First-principles data

1. ordered Al0.25In0.5Ga0.25N (I-4, #82): WC calculated minimum vertical band gap 0.941 eV
2. RhSrBa2Se6 (Fm-3m, #225): PET-OMat-S (machine-learned potential) elastic constant C11 84.23 GPa, elastic constant C12 25.76 GPa, elastic constant C44 -7.49 GPa
3. Sn2AgNi4Sb (I4/mmm, #139): PET-OMat-S (machine-learned potential) (remark: without LO-TO splitting) ω_max(Γ) 209 cm^-1
4. C5H10N10O2 (P-1, #2): LDA (remark: doubtful) me* 6.37 m0